1. sapphire (Al<sub>2</sub>O<sub>3</sub>), defect pair of a Cl atom occupying an O lattice site and a Ga atom occupying an Al lattice site (ClO–GaAl), charge 0, spin 1/2, about C1 symmetry, nucleus: O with 3 Al at 1.81 to 1.93 Å and 1 Ga at 1.90 Å, 1.9 Å from the atom with the most spin: PBEsol on HSE06 geometries (remark: this charge is never the stable one) isotropic hyperfine interaction with the oxygen-17 nucleus -143 MHz, anisotropic ¹⁷O hyperfine coupling constant b (A∥ = a + 2b) -18.3 MHz, ¹⁷O NQCC 1.54 MHz, spin-up minus spin-down electron count in the atom's Voronoi cell 0.117 electrons
2. monoclinic HfO<sub>2</sub>, defect pair of an In atom occupying a Hf lattice site and a Li interstitial defect (In<sub>Hf</sub>–Li<sub>i</sub>), charge +1, spin 1/2, about C1 symmetry, nucleus: O with 3 Hf at 2.13 to 2.16 Å and 1 O at 2.33 Å, with the most spin: DD-PBE0 on HSE06 geometries isotropic hyperfine interaction with the oxygen-17 nucleus -50.3 MHz, anisotropic ¹⁷O hyperfine coupling constant b (A∥ = a + 2b) -76.6 MHz, ¹⁷O NQCC -7.99 MHz, spin-up minus spin-down electron count in the atom's Voronoi cell 0.479 electrons